Computed values

B3LYP-D4/C-PCM gives the aqueous oxidation of the Si-Si bond of SiH2(NH2)-SiH3 (a cluster model of silicon-rich nitride) by peracetic acid (3 further explicit waters, etchant at 1 mol/L, multistep oxidation) (remark: this method missed its lab check; probably overstates the barrier, as another protonated group would leave first) a free energy difference at 25 °C between the two points that fix the ωB97M-V barrier (upper minus lower) of 23.1 kJ/mol.